SevenNet-l3i5 (machine-learned potential) predicts that Nb3Si2(101) in #127 (d_slab = 6.2 Å) has a surface energy of 2.58 J m⁻².